Task: estimate the r2SCAN+rVV10 result for TlKRb₂Te₄ (#187).
Answer: magnetization M 0.00 μB/atom